DFT results

r²SCAN+rVV10 predicts that the reaction O-H* + Ru(tmm)(CO)3 → O-Ru(CO)3(tmm·H)* (Ru(tmm)(CO)3 = tricarbonyl(trimethylenemethane)ruthenium) at a full inhibitor layer of (dimethylamino)trimethylsilane (bound by SiMe3(NMe2) + H* → SiC3H9* + C2H7N; 2.8 per nm²) on non-crystalline SiO2 with 4.1 surface OH groups per square nanometer (surface cell area 1.45 nm²) (remark: an unconfirmed saddle; one patch of a glass that a learned potential made; the slab has a lower form) has a Bader charge of the reacting O atom at the transition state of -1.52 e, a Bader charge of the reacting H atom at the transition state of 0.28 e, a Bader charge of the reacting Ru atom at the transition state of 0.98 e and a Bader charge of the reacting C atom at the transition state of -0.18 e.